In3Ga2As4Sb (Imm2, no. 44), (100) slab, 4.2 Å slab by DFT (PBE) -> calculated Eg 1.06 eV
Ta3B2 (P4/mbm, no. 127), neutral C interstitial defect, 30-atom simulation cell, B-rich chemical potentials by PET-MAD-S 1.6 (machine-learned potential) -> energy of formation 1.14 eV